Compound  Space group  System  Method  Result
RbInSe  Cmcm  -1% axial strain in the [010] direction  r2SCANh  calculated minimum direct band gap 0.611 eV
InGa2P2Bi  Cm  -  HSE06  calculated minimum direct band gap 0.297 eV; mh* (harmonic average over directions) 0.058 m0
Li3P  Pm-3n  -  GGA-PBEsol  calculated minimum direct band gap 1.043 eV
In2AuAlSb2P2  P1  -  GGA-PBEsol  calculated minimum direct band gap 0.445 eV